Calculated properties

Task: estimate the ωB97M-V/SMD//B3LYP-D4 result for the aqueous cleavage of the Si-Ge bond of Si(OH)-Ge at a corner of a ten-atom cage cut from silicon and capped with H, as on a (111) face, with Si elsewhere (a cluster model of SiGe) by HF2⁻ (with 3 extra explicit water molecules and 1 M etchant, via an associative route) (remark: this method missed its lab check; rough, as its top isn't a saddle; ωB97M-V's barriers for Ge and SiGe are far above those from measured etch rates).
Answer: gas-phase electronic energy term in the Gibbs free energy barrier ΔG‡ at 25 °C -110.6 kJ mol⁻¹, ΔΔG‡_solv (continuum model, 25 °C) 100.7 kJ mol⁻¹, zero-point energy contribution to the Gibbs free energy of activation at 25 °C 5.4 kJ mol⁻¹, thermal enthalpy term in the activation free energy at 25 °C 1.0 kJ mol⁻¹ and −TΔS‡ at 25 °C 54.0 kJ mol⁻¹

Q: What does r2SCAN+rVV10 give for a gain peak (mostly the antisymmetric Si-O stretch of O bonded to two Si) in the infrared difference spectrum (after less before, reacting groups only, field normal to the surface, 20 cm-1 line width) of the step O-H* + SiH3(NiPr2) → O-SiH3* + HNiPr2 on α-cristobalite SiO2(101) with 4.9 single silanols per nm² (1.6 nm² cell) (remark: not checked against measurements; the product may have lower forms)?
A: The gain in integrated IR intensity per cell, taken as that of one line of matching height is 240 km/mol.

Task: estimate the r2SCAN+rVV10//rev-vdW-DF2 result for the surface step HCOOH* + F* → HCOO* + HF* on an Rh(111) slab carrying 9.9 preadsorbed F atoms per nm² (slab cell with a surface area of 1.01 nm²) (remark: the same calculation in rev-vdW-DF2 missed its lab check on clean surfaces' barriers; only an estimate, as no saddle converged; the slab's lower magnetic state isn't used).
Answer: activation energy E_a (reference: reactants adsorbed separately) 0.56 eV

Q: What does r2SCAN+rVV10 give for a single In adatom on Si(100)-(2×1), with one OH and one H on each dimer, and every OH on the same side of the row (remark: this method missed its lab check on barriers; the search for paths was incomplete; may depend on the cell and k-mesh)?
A: The ΔE_hop, easy direction is 0.590 eV and the surface migration energy by the hopping mechanism, second easiest direction is 0.631 eV.

Q: What does r2SCAN give for interstitial fluorine at the coincidence interface of B20-structure CoSi(001) and Ti(0001) (1 solute per 1.15 nm², 6:15 surface unit cell match, twist angle 0°, Ti strain 3.4% and -0.5%) (remark: this method missed its lab check; an idealized interface, with no sites tried inside the Ti; the partner has distorted; r2SCAN probably overstates its magnetism; a lower, rearranged form isn't counted; may not be fully relaxed; the host has moments that may be an artifact; the interface was relaxed in a higher electronic state; the conductor would break within itself first)?
A: The change in Griffith work of interfacial separation per solute atom (Rice-Wang, negative if embrittling), solute on the CoSi fracture surface is -0.10 eV and the ΔW_sep (solute on the CoSi fracture surface) is -0.01 J m-2.

Q: What does binary-encounter-Bethe (BEB) theory on G0W0 levels//ωB97X-D3(BJ) give for gaseous GeBr2 (name: dibromogermylene) (remark: not checked against measurements)?
A: The electron-impact total ionization cross section (TICS) at 70 eV is 12.4 Å², the electron-impact total ionization cross section (TICS) at 100 eV is 11.4 Å², the electron-impact total ionization cross section (TICS) at 200 eV is 8.30 Å², the electron-impact total ionization cross section (TICS) at 500 eV is 4.56 Å² and the electron-impact total ionization cross section (TICS) at 1000 eV is 2.69 Å².

Task: estimate the harmonic transition-state theory on RPBE//rev-vdW-DF2 result for CH3CH2I* → CH2CH2I* + H* on Mo(110) precovered with 4.5 N(CH3)2/nm² (slab cell with a surface area of 1.12 nm²) (remark: the program warned about an electronic state; the layer rearranges into a higher form than its reference, and a lower one may exist; a lower path, on which other bonds change too, may exist; may be too fast, as any rise to the separated fragments isn't counted; a reactant or product has no intact minimum; the reactant is unbound in this method, so this means little).
Answer: log10(k_1/s⁻¹), forward step, T = 200 °C 1.3, log10(k_1/s⁻¹), forward step, T = 300 °C 3.2 and log10(k_1/s⁻¹), forward step, T = 400 °C 4.6

Task: estimate the harmonic transition-state theory on r2SCAN+rVV10//rev-vdW-DF2 result for the conversion of adsorbed RuCl2(CO)3 and adsorbed hydrogen into adsorbed RuCl(CO)3 and adsorbed HCl on Ru(0001) (remark: the same calculation in rev-vdW-DF2 missed its lab check on barriers; the path's real top is probably higher; only an estimate, as no saddle converged).
Answer: log10 of the forward rate constant in site⁻¹ s⁻¹ at 200 °C and unit coverages -7.4, log10 of the forward rate constant in site⁻¹ s⁻¹ at 300 °C and unit coverages -3.8 and log10 of the forward rate constant in site⁻¹ s⁻¹ at 400 °C and unit coverages -1.3

Q: What does TASK on r2SCAN geometries give for Zn2SnO4 (P4122) with Ti on 6.25% of the Zn sites (1.5×10²¹ cm⁻³) (periodic array of neutral dopants, site beside 6 O, at the undoped r2SCAN lattice, site symmetry 2, no spin-orbit coupling) (remark: not checked against measurements)?
A: The projection of the CBM state onto Ti is 1.9 % and the spin splitting at the bottom of the conduction band (E_minority − E_majority) is 0.041 eV.

Q: What does TASK give for C on O's site with added F near the interface of amorphous SiO2 on amorphous InGaZnO4 (1.7 Å into the amorphous InGaZnO4 from interface 1) (remark: one site in one model; a metastable level in HSE06; includes a wider rearrangement of the stack; the same calculation in HSE06 missed its lab check)?
A: The +2/+1 CTL referenced to the VBM of amorphous InGaZnO4 is 1.29 eV.

Task: estimate the ωB97M-V/SMD//B3LYP-D4 result for the cleavage of the Ge–O bond of Ge(OH)3-OH by F⁻ in water (with 3 extra explicit water molecules and 1 M etchant, via an associative route) (remark: this method missed its lab check).
Answer: adduct-intermediate electronic energy measured from the reactants at infinite separation -70.6 kJ mol⁻¹, electronic energy of the second transition state (Ge–O bond breaking with 2 hydrogen transfers) with respect to the isolated reactants -0.6 kJ mol⁻¹ and electronic energy change from the isolated reactants to the product complex -28.1 kJ mol⁻¹

Task: estimate the r2SCAN+rVV10 result for a C atom (bonded to H, 2 C and Zr; one of 5 alike) of intact adsorbed ZrCp(NMe2)3 on amorphous Al2O3 surface with OH at an areal density of 7.2 nm⁻² (0.45 nm⁻² coverage) (remark: one small patch, and a learned potential made the glass; the surface is metastable, as it has a lower form; at best metastable, as a reacted form is lower; a bond of the surface opens).
Answer: r(C-H) 1.08 angstrom, interatomic distance between bonded C atoms 1.41 angstrom, r(C-Zr) 2.52 angstrom and z coordinate relative to the highest non-hydrogen atom of the slab without adsorbate 3.0 angstrom

Task: estimate the PBEsol ΔSCF on r2SCAN+rVV10 geometries result for an O atom (in C6H5CoO; bonded to C, and to Ti of the surface) of the adsorbed product of the step CoCp(CO)2 → Co(C5H5)(CO)* + CO* on clean TiN(100) (0.86 nm⁻² coverage) (remark: its lab check passed, but had no case like this; the product may have lower forms).
Answer: O 1s core-level binding energy (CLBE, Fermi-level reference, aligned to one measured peak) 532.25 eV

Q: What does r2SCAN give for cubic ZnS (F-43m) with Ga on 6.25% of the Zn sites (1.6×10²¹ cm⁻³) (periodic array of neutral dopants, at the undoped r2SCAN lattice, site symmetry -43m) (remark: not checked against measurements)?
A: The average Ga nearest-neighbor distance is 2.457 angstrom, the displacement Δr of Ga relative to the host lattice site is 0.00 angstrom, the net magnetisation per impurity atom is 0.93 Bohr magnetons and the mean radius R_1 of the replaced atom's first coordination shell in the dopant-free host is 2.334 angstrom.

Q: What does rev-vdW-DF2 give for the reaction AlH2(acac)* → AlH2* + acac* on Pt(111) (acac: acetylacetonate) (remark: this method puts whole depositions too far uphill; a bond is so stretched that an adsorbate may be little more than its pieces)?
A: The reaction energy E_rxn, non-interacting separate adsorbates is -1.12 eV.

Task: estimate the r2SCAN+rVV10 result for Pca2₁ HfO2 with La on 6.25% and Ta on 6.25% of the cation sites (film constrained in plane to the (001) net of the polar phase, biaxially strained by +2%, own lowest-energy orientation, alloy modeled by one Hf28La2Ta2O64 SQS) (remark: not checked against measurements).
Answer: total energy difference with respect to the Pca2_1 ferroelectric film -11.3 meV per formula unit

Q: What does HSE06 give for the Li–Cu complex (Li_{Zn}–Cu_{Zn}) in ZnO (charge -1, spin 1/2, about Cs symmetry, nucleus: Li with 4 O at 1.96 to 2.03 Å, part of the defect, 3.12 Å from the atom with the most spin)?
A: The a_iso(⁷Li) is 0.01 MHz, the anisotropic ⁷Li hyperfine constant b (A∥ = a + 2b) is 1.00 MHz, the C_Q(⁷Li) is -0.03 MHz and the net unpaired spin inside the atomic Voronoi polyhedron is 0.001 electrons.

Task: estimate the RPBE-D3//r2SCAN+rVV10 result for clean monoclinic HfO2(-111) substrate after CF3 adsorption (non-dissociative adsorption, θ = 0.76 nm⁻²) (remark: not checked against measurements).
Answer: adsorbate binding energy E_b (more negative = stronger binding) -0.81 eV

Q: What does r2SCAN give for AlP (space group F-43m) (shear plane (111), shear direction [1-10], remaining stresses zero)?
A: The volume strain ε_V under 1.4% applied shear strain is 0.0 %, the volume strain ε_V under 3.5% applied shear strain is 0.0 %, the volume strain ε_V under 7% applied shear strain is -0.2 %, the volume strain ε_V under 10.5% applied shear strain is -0.4 %, the volume strain ε_V under 14% applied shear strain is -0.7 % and the volume strain ε_V under 17.5% applied shear strain is -1.1 %.

Q: What does r2SCAN+rVV10 give for polar orthorhombic (Pca21) HfO2 with Al on 12.5% of the cation sites and compensating vacancies on 3.12% of the O sites (clamped to the polar phase's (111) plane at 0% biaxial strain, in its own lowest orientation, one quasi-random Hf28Al4O62 cell)?
A: The average Bader charge of Al is 2.59 e, the average Bader charge of Hf is 2.72 e and the average Bader charge of O is -1.40 e.

Q: What does r2SCAN give for a recoiling Sb atom in AlSb (space group F-43m) (bonded to 4 Al, 144-atom cell at 0 K, kicked along [-0.2 -1 -0.57], 29° from pointing at a bonded neighbour, on a line that passes 1.3 Å from the Al atom 2.3 Å ahead, one trajectory after a recoil of 17.2 eV) (remark: not checked against measurements)?
A: The excess energy of the relaxed damaged cell over the undamaged cell is 4.64 eV.

Q: What does a mean-field microkinetic model on r2SCAN+rVV10//rev-vdW-DF2 (worse than guessing on published processes) give for ZrF4/Al(C2H5)3 thermal ALD of ZrAl3 on Al-terminated D023-ZrAl3(110) (doses: 10 Pa for 2 s then 100 Pa for 10 s, with 5 s purges) (remark: this model missed its lab check; no growth of ZrAl3, with solid C favoured; that may be false, as this functional puts deposition too far uphill; the co-reactant alone keeps depositing its own metal)?
A: The net Al deposition per ALD cycle at 300 °C is 0.49 atoms/nm² and the net Zr deposition per ALD cycle at 300 °C is 0.11 atoms/nm².

Q: What does LDA give for polar orthorhombic (Pca21) Hf0.5Zr0.5O2 with Ce on 12.5% of the cation sites ((001)-oriented film at -2% epitaxial strain, biaxial, one Hf14Zr14Ce4O64 special quasirandom structure, uniform switching in which polar layers become spacers and vice versa) (remark: not checked against measurements)?
A: The ferroelectric switching barrier is 25.6 meV per formula unit, the energy difference between the reversed and initial states at fixed dopant positions is 6.9 meV per formula unit and the half the switched polarization along c is 53.0 μC/cm2.

Q: What does PBE0-D3(BJ)/SMD//B3LYP-D4 give for the splitting of the silicon model compound SiF3-SiH(SiH3)2 at the Si-Si bond by the HF2⁻ anion in water (with 3 extra explicit water molecules and 1 M etchant, via an associative route) (remark: this method missed its lab check)?
A: The G(reactant complex) − G(separated reactants) at 25 °C is 31.2 kJ mol⁻¹, the ΔG of the first intermediate (adduct) vs. separated reactants at 25 °C is -18.2 kJ mol⁻¹, the Gibbs free energy of TS2 (Si–F bond formation with H transfer) relative to the separated reactants at 25 °C is 14.4 kJ mol⁻¹, the Gibbs free energy of the second intermediate (adduct) relative to the separated reactants at 25 °C is -1.8 kJ mol⁻¹, the Gibbs energy of the third transition state relative to the separated reactants (Si-Si breaks and 2 H transfers, 25 °C) is 31.8 kJ/mol and the ΔG(separated reactants → product complex) at 25 °C is -109.3 kJ mol⁻¹.

Q: What does transition-state theory with Eckart tunneling on ωB97M-V//ωB97X-D3(BJ) give for the vapor-phase conversion of In(CH3)3 and SnCl4 into In(CH3)2Cl and Sn(CH3)Cl3 by exchange of ligands (remark: not checked against measurements)?
A: The decadic logarithm of the reaction rate constant in cm³ per molecule per second at 100 °C in the high-pressure limit is -17.0, the decadic logarithm of the reaction rate constant in cm³ per molecule per second at 200 °C in the high-pressure limit is -16.7, the decadic logarithm of the reaction rate constant in cm³ per molecule per second at 300 °C in the high-pressure limit is -16.4 and the decadic logarithm of the reaction rate constant in cm³ per molecule per second at 400 °C in the high-pressure limit is -16.2.

Q: What does r2SCAN give for a Ga atom (bonded to 5 O; 3.66 Å from the defect) at interstitial H (charge +1; as a hydroxyl; nearest metals Ga at 2.4 Å, In at 2.6 Å, In at 2.7 Å, In at 3.0 Å and Ga at 3.1 Å) in amorphous oxide of In and Ga in the atomic ratio 1:2 (remark: such values missed their lab check; a learned potential made the glass)?
A: The ⁷¹Ga quadrupole coupling C_Q (eQV_zz/h) is 22.9 MHz and the EFG asymmetry parameter η is 0.87.

Q: What does r2SCAN give for the Li–Fe complex (Li_{i}–Fe_{Ga}) in monoclinic Ga2O3 (global-minimum configuration found for each charge state) (remark: not checked against measurements)?
A: The relaxation volume in charge state +1 with the Fermi level at the valence band maximum is 7.8 Å^3 and the defect relaxation volume in charge state +1 at E_F = E_CBM is 15.0 Å^3.

Task: estimate the ωB97M-V/SMD//B3LYP-D4 result for the first intermediate in the aqueous cleavage of the Si-C bond of SiF3-CH2Cl (a cluster model of a low-k film, as made or after a plasma) by F⁻ (3 further explicit waters, etchant at 1 mol/L, associative path; at this point: adduct).
Answer: Wiberg bond order between the central Si and the leaving C 0.72, q_IAO(central Si) 1.96 e and net atomic charge of the leaving C from IAO population analysis -0.72 e

Q: What does r2SCAN give for a Pd interstitial (Pd_{i}) in zinc-blende ZnS?
A: The Bader charge on Pd for defect charge state q = +2 is 0.30 e, the Bader charge on Pd for defect charge state q = +1 is 0.21 e and the Bader charge on Pd for defect charge state q = 0 is -0.11 e.

Task: estimate the r2SCAN+rVV10 result for the reaction O-H* + (O)2Ti(NMe2)2* → (O)3Ti(NMe2)* + HNMe2 (later ligand exchange; following O-H* + Ti(NMe2)4 → O-Ti(NMe2)3* + HNMe2 and then O-H* + O-Ti(NMe2)3* → (O)2Ti(NMe2)2* + HNMe2; the grafted Ti is bonded to two O of the surface) on hydroxylated anatase TiO2(001) (4.7 terminal OH nm⁻²) (in-plane supercell area 1.28 nm²) (remark: other bonds change too; the proton has already passed before the step; the starting fragment isn't quite the equation's).
Answer: ΔZPE of reaction (to separated products) -0.08 eV

Task: estimate the r2SCAN result for a Zn atom (bonded to 4 O; to 5 O without the defect; 3.64 Å from the defect) at an O vacancy holding one H (charge -1; as H on metal; the missing O was bonded to 1 In, 1 Ga and 1 Zn; nearest metals Zn at 1.5 Å, Ga at 1.8 Å, In at 2.0 Å, Ga at 2.7 Å and Zn at 3.5 Å) in a-In–Ga–Zn–O with cation ratio In:Ga:Zn = 2:1:1 (remark: such values missed their lab check; a learned potential made the glass; the structure isn't a minimum in HSE06; it may ionize in a larger cell; metals trap two of the electrons, and in HSE06 such forms are almost never as stable as charge +1).
Answer: ⁶⁷Zn quadrupolar coupling constant C_Q -25.0 MHz and EFG asymmetry parameter η 0.35

Task: estimate the B3LYP-D4/C-PCM result for the first transition state in the aqueous cleavage of the Ge-O bond of Ge(OH)3-OSiH3 (a cluster model of SiGe's oxide) by F⁻ (1 further explicit water, etchant at 1 mol/L, associative path; at this point: Ge-F forms).
Answer: distance between the central Ge and the leaving O 1.779 angstrom, imag. freq. (abs. value) 97 1/cm, Ge-F distance (forming bond) 2.583 angstrom and bond angle between the attacking and departing groups 169 deg